{"compound": "Pt2NiZn intermetallic", "space_group": "Pmmm, orthorhombic", "system": "FM spin arrangement", "method": "r²SCAN", "net magnetization [μB/atom]": 0.3}